{"formula": "4H-silicon carbide", "sg": "P6₃mc", "case": "substitutional vanadium on the Si site neighboring substitutional Mg on the Si site, lowest formation energy configuration for each q", "xc": "HSE06", "remark": "not checked against measurements", "lowest principal value of the elastic dipole (positive if it expands the crystal) (charge -2, Fermi level at the valence band top) [eV]": 11.7, "middle principal value of the elastic dipole (positive if it expands the crystal) (charge -2, Fermi level at the valence band top) [eV]": 18.1, "highest principal value of the elastic dipole (positive if it expands the crystal) (charge -2, Fermi level at the valence band top) [eV]": 21.8}
{"formula": "amorphous In-Ga oxide (In:Ga = 2:1)", "case": "O atom (bonded to 2 In and 1 Ga; 3.32 Å from the defect) at an O vacancy (charge 0; the missing O was bonded to 2 In and 1 Ga; nearest metals In at 1.7 Å, In at 1.9 Å, Ga at 2.0 Å, In at 3.6 Å and In at 3.8 Å)", "xc": "r2SCAN", "remark": "such values missed their lab check; a learned potential made the glass", "quadrupole coupling C_Q of ¹⁷O [MHz]": 4.94, "field-gradient asymmetry η": 0.71}
{"formula": "luzonite-type Ga₀.₇₅Al₀.₂₅As", "case": "substitutional W on the Ga site (WGa), atomically ordered alloy", "xc": "r2SCAN with HSE06 band edges", "highest stable charge [e]": 1, "lowest stable charge [e]": -1}
{"formula": "Ta(110) with 7.3 F per nm² on its terrace", "case": "etch step *TaF3 + *F → TaF4(g) (the Ta is an adatom, and takes F from the terrace), 1.23 nm² cell", "xc": "transition-state theory on rev-vdW-DF2//r2SCAN+rVV10", "remark": "not checked against measurements; its electronic state is in doubt; the products lie above the transition state", "log10 of the rate constant of crossing the barrier in s⁻¹ (from the start of the path, 25 °C)": 7.1, "log10 of the rate constant of crossing the barrier in s⁻¹ (from the start of the path, 250 °C)": 9.4, "log10 of the rate constant of crossing the barrier in s⁻¹ (from the start of the path, 600 °C)": 10.6}
{"formula": "elementary step Al(Me-amd)(CH₃)₂* → Al(CH₃)₂* + Me-amd* on the Al-terminated Ni₂Al₃(10-11) surface", "case": "Me-amd: N,N'-dimethylacetamidinate", "xc": "harmonic transition-state theory on r2SCAN+rVV10//rev-vdW-DF2", "remark": "the same calculation in rev-vdW-DF2 missed its lab check on barriers", "log10 of the forward rate constant in s⁻¹ (200 °C)": 7.2, "log10 of the forward rate constant in s⁻¹ (300 °C)": 8.4, "log10 of the forward rate constant in s⁻¹ (400 °C)": 9.2, "log10 of the backward rate constant in s⁻¹ (300 °C, per site at unit coverages)": 5.5, "log10 of the reaction probability per collision from the gas (300 °C)": 0.0}
{"formula": "substitutional Ga on the Si site near the a-SiO₂/a-InGaZnO₄ interface, model 2", "case": "at a depth of 5.7 Å in amorphous SiO₂ from interface 1, 4-fold coordinated by O", "xc": "HSE06", "remark": "one site in one model", "net spin moment (charge state -1) [μB]": 0.00, "length of the Ga atom's shortest bond, to O (charge state -1) [Å]": 1.808, "intrinsic atomic orbital (IAO) charge of the Ga atom (charge state -1) [e]": 1.23}
{"formula": "SiO₂-covered Si(110)", "case": "Si atom (bonded to 3 O at 1.62 to 1.64 Å and 1 Si at 2.54 Å; 1.4 Å from the defect's centre; 2.2 Å into the amorphous SiO2 from the interface) at an O vacancy (charge 0; 0.9 Å into the amorphous SiO2 from the interface) in a stack", "xc": "HSE06 ΔSCF", "remark": "atoms' shifts narrowly missed their lab check; one small model of the interface; the frozen core made Si's shifts 12% too large in test molecules", "core-level Si 2p binding-energy shift (relative to the same atom without the defect) [eV]": -0.76}
{"formula": "InAlP2 (P-4m2) with Te on 6.25% of the P sites (1.4×10²¹ cm⁻³)", "case": "ordered alloy, periodic array of neutral dopants, at the undoped r2SCAN lattice, no spin-orbit coupling", "xc": "HSE06 on r2SCAN geometries", "remark": "this method missed its lab check", "calculated change in the band gap on doping (between the host-like band edges) [eV]": -0.115}
{"formula": "diamond (carbon)", "case": "substitutional Y dopant (YC), total magnetic moment 1 μB for q = +2 and 0 μB for q = +1", "xc": "HISS", "remark": "may be a broken-symmetry spin state; the spin is unsure; such barriers missed their lab check, and real ones can be far lower", "Marcus capture barrier (hole capture at charge +1) [eV]": 0.03}
{"formula": "Ru (ruthenium)", "sg": "P6₃/mmc", "case": "F-N pair (F off-centre on a vacant Ru site and interstitial N), 96-site cell, pair separation 2.42 Å, no common host neighbours, F with 3 and N with 5 Ru neighbours", "xc": "r2SCAN", "shortest N-Ru distance [Å]": 1.98}
{"formula": "Ge at the Ru/TiN coincidence phase boundary, (0001) plane of Ru against the Ti-terminated (111) plane of TiN", "case": "Γ = 1/1.01 atoms/nm², 16:13 interface supercell, twisted by 13.9°, TiN lattice strained 0.3% and 0.3%", "xc": "r2SCAN", "remark": "not checked against measurements; an idealized interface, with no sites tried inside the TiN; the conductor would break within itself first", "free-surface segregation energy from a substitutional site in bulk Ru (negative if bound) (solute on the Ru fracture surface) [eV]": -1.67}
{"formula": "the aqueous cleavage of the Si-H bond of SiH2(SiH3)-H (a cluster model of silicon) by water (helped by NH3)", "case": "3 further explicit waters, etchant at 1 mol/L, associative path", "xc": "ωB97M-V/SMD//B3LYP-D4", "remark": "this method missed its lab check", "electronic energy of the reactant complex relative to the separated reactants [kJ/mol]": -17.8, "electronic energy of the first transition state relative to the separated reactants (Si-O forms and H transfer) [kJ/mol]": 23.0, "electronic energy of the intermediate relative to the separated reactants (adduct) [kJ/mol]": 12.5, "electronic energy of the second transition state relative to the separated reactants (Si-N forms, Si-H breaks and H transfer) [kJ/mol]": 49.1, "electronic energy of the product complex relative to the separated reactants [kJ/mol]": -56.4}
{"formula": "gas-phase reaction CH2CCHCHCHCCH → CHCCHCCHCCH + H2", "xc": "PBE0-D3(BJ)", "remark": "not checked against measurements", "reaction enthalpy at 298 K [kJ/mol]": 227.7, "reaction entropy at 298 K and 1 bar [J/(mol K)]": 128}
{"formula": "the gas-phase ligand exchange Ti(N(CH3)2)2Cl2 + Si2H6 → TiH(N(CH3)2)Cl2 + CH3N(CH3)SiH2SiH3", "xc": "PW6B95-D3(BJ)//ωB97X-D3(BJ)", "remark": "not checked against measurements", "reaction enthalpy at 298 K [kJ/mol]": 89.5}
{"formula": "antipolar Pbca phase of HfO₂ with Gd substituted on 6.25% of the cation sites and 1.56% of the O sites vacant for charge compensation", "case": "epitaxial constraint: polar phase (001), biaxial strain +1%, orientation of lowest energy for this phase, 1 SQS, Hf₃₀Gd₂O₆₃", "xc": "r2SCAN", "remark": "not checked against measurements", "energy relative to the polar Pca21 film [meV per formula unit]": -14.8}
{"formula": "zinc-blende AlAs", "sg": "F-43m", "case": "Si on Al's site next to a vacancy of As, charge 0, atom: Si with 3 As at 2.46 Å, part of the defect", "xc": "HSE06 ΔSCF on r2SCAN geometries", "remark": "such values missed their lab check; one k-point can split like atoms by about 0.3 eV; the frozen core may make Si's shifts 10 to 20% too large", "core-level Si 2p binding-energy shift (relative to Si on Al's site at charge +1) [eV]": -1.61}
{"formula": "amorphous-phase As₂Se₃", "case": "reaction Se-Se + H2O → Se-OH + H-Se of one molecule with one Se-Se bond, representative 2.36 Å Se–Se bond, attacked Se with 1 Se + 1 As neighbours, leaving Se with 1 Se + 1 As at 108° to the bond", "xc": "r2SCAN on r2SCAN+rVV10 geometries", "remark": "barely checked against measurements; a learned potential made the glass; probably about 0.2 eV too low, to judge by coupled cluster on molecules; the highest of 2 saddles", "transition-state energy (relative to the free gas and the empty glass) [eV]": 2.39, "activation barrier (from the molecule's lowest state beside the bond) [eV]": 2.60}
{"formula": "vapor-phase ligand metathesis of GaH₂F with BH₃ giving GaH₃ and BH₂F", "xc": "PBE0-D3(BJ)//ωB97X-D3(BJ)", "remark": "not checked against measurements", "reaction enthalpy at 298 K [kJ/mol]": -50.7}
{"formula": "Si (silicon)", "case": "Zn–Pt defect pair (ZnSi–PtSi), charge -1, spin 1/2, about Cs symmetry, nucleus: Si with 4 Si at 2.36 Å, 5.99 Å from the atom with the most spin, mean of 2 alike", "xc": "HSE06", "remark": "sensitive to the k-mesh; the isotropic part lacks core polarization", "isotropic ²⁹Si hyperfine coupling a [MHz]": -17.3, "axial ²⁹Si hyperfine coupling b (A∥ = a + 2b) [MHz]": -2.18}
{"formula": "the aqueous cleavage of the Si-O bond of Si(OH)F2-OH by HF with H3O⁺", "case": "3 further explicit waters, etchant at 1 mol/L, its parts already together, associative path", "xc": "ωB97M-V/SMD//B3LYP-D4", "remark": "this method missed its lab check", "electronic energy of the product complex relative to the separated reactants [kJ/mol]": -54.5}
{"formula": "reaction Ni(iPr-dad)2* → Ni(iPr-dad)* + iPr-dad* on Ni/Si-terminated NiSi(111) precovered with 3.9 CH3 per nm²", "case": "1.54 nm² cell, iPr-dad: 1,4-diisopropyl-1,4-diazabutadiene", "xc": "harmonic transition-state theory on RPBE//rev-vdW-DF2", "remark": "DFT didn't follow the whole path; may be too fast, as any rise to the separated fragments isn't counted", "log10 of the reaction probability per collision from the gas (300 °C, if the layer doesn't block it)": -37.8}
{"formula": "α-quartz SiO2", "sg": "P3221", "case": "Ga on Si's site next to Sn on Si's site, charge 0, spin 1/2, about C1 symmetry, nucleus: O with 1 Ga at 1.98 Å and 1 Sn at 2.00 Å, with the most spin", "xc": "HSE06", "principal ¹⁷O hyperfine value (smallest in size) [MHz]": 87.0, "principal ¹⁷O hyperfine value (middle in size) [MHz]": 91.5, "principal ¹⁷O hyperfine value (largest in size) [MHz]": -305, "core-polarization part of the isotropic ¹⁷O hyperfine coupling [MHz]": 113}
{"formula": "m-hafnium oxide", "case": "Sr–C defect pair (SrHf–CO), charge -2, on the O site with 3 Hf at 2.04 to 2.14 Å, atom: Hf with 6 O at 1.97 to 2.49 Å and 1 C at 2.11 Å, 2.1 Å from the defect", "xc": "HSE06 ΔSCF on r2SCAN geometries", "remark": "such values missed their lab check, which had only other elements; the frozen core may make Hf's shifts 10 to 20% too large", "core-level Hf 4f binding-energy shift (relative to the perfect crystal) [eV]": -1.41}
{"formula": "short-circuited capacitor of tetragonal P4mm PbZr₀.₅Ti₀.₅O₃(001) with TiN(001) electrodes", "case": "16 cation planes thick, ending in (Zr,Ti)O2 below and PbO above, ordered alloy, rock-salt TiN strained to fit the film, abrupt single-domain model, polarized toward the top interface", "xc": "r2SCAN+rVV10", "remark": "not checked against measurements; the electrode is strained by up to 5.5%; sensitive to spin", "electric displacement field in the film's middle [μC/cm²]": 85.4}
{"formula": "hydrolysis of the Si–N bond in the silicon nitride cluster model SiF₃-N(SiH₃)₂ by water in aqueous solution", "case": "1 further explicit water, in pure water, associative path", "xc": "PBE0-D3(BJ)/SMD//B3LYP-D4", "remark": "this method missed its lab check; the change with temperature is unreliable; ωB97M-V's Si-N barriers are far below those from measured etch rates", "log10 of the Eyring rate per bond in s⁻¹ (80 °C, in pure water)": 2.5, "log10 of the Eyring rate per bond in s⁻¹ (160 °C, in pure water)": 2.8}
{"formula": "SiHCl₃* → SiHCl₂* + Cl* step on Si-terminated CoSi₂(111) at an N,N'-diisopropylacetamidinate (iPr-amd) precoverage of 1.3 nm⁻²", "case": "1.49 nm² cell, iPr-amd: N,N'-diisopropylacetamidinate", "xc": "r2SCAN+rVV10//rev-vdW-DF2", "remark": "not checked against measurements", "reaction energy (each species adsorbed separately) [eV]": -1.27}
{"formula": "aqueous reaction of water with the SiO₂ model cluster Si(OSiH₃)F₂-OSiH₃ that breaks the Si–O bond", "case": "model with 2 extra explicit waters, reacting associatively in pure water", "xc": "PBE0-D3(BJ)/SMD//B3LYP-D4", "remark": "this method missed its lab check; in ωB97M-V/SMD it lies below a neighboring minimum, so is no barrier from that side", "Gibbs energy of the third transition state relative to the separated reactants (H transfer, 25 °C) [kJ/mol]": 42.2, "Gibbs energy of the fourth transition state relative to the separated reactants (Si-O breaks, 25 °C) [kJ/mol]": 48.4}
{"formula": "reaction AlH2(Me-amd)* → AlH2* + Me-amd* on Al/Cu-terminated η2-CuAl(001) (axes b < c < a)", "case": "Me-amd: N,N'-dimethylacetamidinate", "xc": "optB88-vdW//rev-vdW-DF2", "remark": "this method puts whole depositions too far uphill", "reaction energy (each species adsorbed separately) [eV]": -0.06}
{"formula": "Mo₅Si₃ (pentamolybdenum trisilicide)", "sg": "I4/mcm", "case": "W₅Si₃-type, (010)[001] shear, other stress components relaxed", "xc": "r2SCAN", "true shear stress (at 1.4% shear strain) [GPa]": 1.61, "true shear stress (at 3.5% shear strain) [GPa]": 3.99, "true shear stress (at 7% shear strain) [GPa]": 7.78, "true shear stress (at 10.5% shear strain) [GPa]": 11.2, "true shear stress (at 14% shear strain) [GPa]": 14.0, "true shear stress (at 17.5% shear strain) [GPa]": 16.0}
{"formula": "attack of H₃PO₄(aq) that breaks the Si–N bond of Si(NH₂)₂(OH)-NHSiH₃ (a cluster representing silicon nitride)", "case": "microsolvated with 1 extra H2O, 1 mol·L⁻¹ etchant, associative (via adduct)", "xc": "ωB97M-V/SMD//B3LYP-D4", "remark": "this method missed its lab check", "electronic energy of the reactant complex relative to the separated reactants [kJ/mol]": -86.2, "electronic energy of the first intermediate relative to the separated reactants (adduct) [kJ/mol]": -151.7, "electronic energy of the second transition state relative to the separated reactants (2 H transfers) [kJ/mol]": -102.4, "electronic energy of the second intermediate relative to the separated reactants (adduct) [kJ/mol]": -125.5, "electronic energy of the third transition state relative to the separated reactants (H transfer) [kJ/mol]": -100.3, "electronic energy of the third intermediate relative to the separated reactants (adduct) [kJ/mol]": -132.7}
{"formula": "PtAl2", "sg": "Fm-3m", "case": "Zn migration by the vacancy mechanism, on Al's site, paired with a vacancy of Al", "xc": "RPBE on r2SCAN geometries", "remark": "the same calculation in r2SCAN missed its lab check", "activation energy of diffusion at a fixed vacancy concentration [eV]": 0.86}
{"formula": "a free-standing (101) film of 8 cation layers cut from polar orthorhombic (Pca21) Hf0.5Zr0.5O2", "case": "polar axis c, Hf and Zr in alternate planes, with 1 × (3 O replaced by 2 N) on each face per 37 Å² cell, faces named by its polarization as cut", "xc": "r2SCAN on r2SCAN+rVV10 geometries", "remark": "not checked against measurements; the film left that phase as it relaxed, and what it became depends on the search", "excess energy per surface area (mean of both faces, relative to the crystal and free NH3 and H2O at 0 K) [J/m²]": 3.708, "energy relative to the bulk monoclinic (P21/c) phase and free NH3 and H2O at 0 K [meV per cation]": 1119.4, "vacuum level at the polarization's positive face minus that at its negative face [eV]": 0.07}